BaPd2Ag4 intermetallic (#139) | DFT (PBEsol) | density of states within about 0.2 eV of the Fermi level 0.339 states/eV per atom | shear modulus (Hill average) 29.41 GPa | Young's modulus (Hill average) 79.99 GPa | elastic constant C11 123.0 GPa | elastic constant C12 101.6 GPa | elastic constant C13 59.78 GPa
SrMgCu2Ag2 intermetallic (#164) | r2SCAN+SOC | density of states within about 0.2 eV of the Fermi level 0.389 states/eV per atom
FeMn2Pt2Ni4 intermetallic (#71) | r2SCAN meta-GGA (remark: not the ground state) | net moment 1.55 μB per atom
lanthanum germanide La3Ge (#221), at the lattice parameters of La3Sn | DFT (PBEsol) (remark: doubtful) | mean Fermi velocity 3.336 10⁵ m/s
tin iridium fluoride SnIrF6 (#148) | r2SCAN meta-GGA | elastic constant C33 64.03 GPa | elastic constant C44 30.61 GPa | Poisson's ratio (Hill average) 0.272 | longitudinal speed of sound in a polycrystal 2.850 km/s | transverse speed of sound in a polycrystal 1.594 km/s | elastic Debye temperature 218.9 K
indium gallium aluminum antimonide InGaAlSb3 (#8) | r2SCAN meta-GGA | density 5.139 g/cm³ | mean distance to the nearest neighbour 2.689 Å | lattice constant a 23.09 Å | lattice constant b 4.445 Å | lattice constant c 7.703 Å | β of the conventional cell 109.4 °
10H-carborundum (#156), uniaxially strained by +0.5% along [0001] | HSE06+BSE | refractive index at 589 nm with excitons 2.642 [expt.: unstrained SiC (P63mc): refractive index = 2.68 (single crystal, single value for birefringent crystal)]
BaGeAs2O8 (#12) | QSGW | calculated smallest direct gap 7.340 eV
ordered PbS0.25Se0.5Te0.25 (#10), biaxially strained by +0.8% in the (001) plane | GFN1-xTB (tight binding) | volume 26.4 Å³ per atom
barium gold lead telluride BaAu2PbTe4 (#23) | DFT (PBEsol) (remark: doubtful: it relaxed to a cell whose proportions differ from the given one's by over 8%) | volume 32.3 Å³ per atom
ordered InP0.4As0.6 (#8), under an applied pressure of 3 GPa | HSE06 hybrid DFT | volume 26.2 Å³ per atom
ordered Mg0.5Zn0.5O (#65) | r2SCAN meta-GGA | calculated band gap 2.58 eV [expt.: Mg0.5Zn0.5O (alloy): band gap = 4.5 eV (film)]
silver tantalum chloride AgTaCl6 (#148) | RS-DDH+SOC | calculated smallest direct gap 4.071 eV
Cd3Be2STe4 (#160) | PET-OMAD-S (machine-learned potential) | energy of formation -0.28 eV per atom
Nb2ZrSi2C5 (#156) | LDA (VWN) | density of states within about 0.2 eV of the Fermi level 0.344 states/eV per atom
gold copper silicide AuCu6Si (#187) | DFT (PBEsol) | shear modulus (Hill average) 51.36 GPa | Young's modulus (Hill average) 139.9 GPa | elastic constant C11 245.2 GPa | elastic constant C12 145.4 GPa | elastic constant C13 118.3 GPa | elastic constant C33 263.4 GPa
TiTaAgAl intermetallic (#47) | HISS | volume 16.6 Å³ per atom
delafossite AgAlO2 (R-3m) | r2SCAN meta-GGA | elastic constant C44 17.80 GPa | Poisson's ratio (Hill average) 0.336
ordered Sc0.5Ga0.25Al0.25N (#123), under an applied pressure of 4.5 GPa | DFT (PBEsol) (remark: without LO-TO splitting) | top optical phonon 740 cm⁻¹
CeAg2Cd (Fm-3m), on the lattice of CeAg2In | r2SCAN meta-GGA | net moment 0.34 μB per atom
Au2AgSn2 intermetallic (#156), at the lattice parameters of Pd2AgSn2 | DFT (PBEsol) (remark: doubtful) | resistivity times mean free path, ρλ (along c) 15.50 10⁻¹⁶ Ω m²
LaCu2Al3 intermetallic (#191) | HSE06 hybrid DFT | elastic constant C33 170.6 GPa | elastic constant C44 76.16 GPa | Poisson's ratio (Hill average) 0.228 | longitudinal speed of sound in a polycrystal 5.655 km/s | transverse speed of sound in a polycrystal 3.356 km/s | elastic Debye temperature 423.7 K
cesium lithium indium chloride Cs2LiInCl6 (#164) | PET-OMat-S (machine-learned potential) | shear modulus (Hill average) 4.44 GPa | Young's modulus (Hill average) 11.77 GPa | elastic constant C11 22.86 GPa | elastic constant C12 7.22 GPa | elastic constant C13 2.72 GPa | elastic constant C33 31.28 GPa
GaCl (gallium(I) chloride) (#12), sheared by +1.2% between the [100] and [010] axes | r2SCAN+D3(BJ) (remark: without LO-TO splitting) | top optical phonon 321 cm⁻¹
FeMn4 intermetallic (#87) | DFT (PBEsol) (remark: not the ground state; doubtful) | lowest optical phonon at the zone centre (negative if imaginary) 187.4 cm⁻¹
KLaTi2O6 (C2/m) | r2SCAN+D3(BJ)-ATM | calculated smallest direct gap 3.983 eV
NbRu2Ti intermetallic (#225) | DFT (PBEsol) | resistivity at 300 K 50.1 μΩ cm
Ir3Ga intermetallic (#65) | HSE06 hybrid DFT | energy of formation -0.26 eV per atom
Ba2Sr3Pd intermetallic (#71), (001) plane strained biaxially by -2.4%, remaining dimensions unchanged | MS0 | calculated band gap 0.00 eV
In5GaNP4As (R3) | MACE-MPA-0+D3(BJ) (machine-learned potential) | elastic constant C44 24.30 GPa | highest zone-centre vibration of the computed cell 434.2 cm⁻¹ | energy of mixing from In6NP4As and Ga6NP4As in the R3 structure -14.42 meV/atom | Poisson's ratio (Hill average) 0.333 | Vickers hardness (empirical estimate) 4.324 GPa | longitudinal speed of sound in a polycrystal 4.716 km/s
lanthanum cobalt hydride LaCoH6 (#166) | DFT-LDA | static permittivity 28.4
MgSnF6 (magnesium hexafluorostannate) (#148) | G0W0+BSE | binding energy of the lowest direct exciton 2.649 eV | energy of the lowest bright exciton 7.777 eV | refractive index at 589 nm with excitons 1.379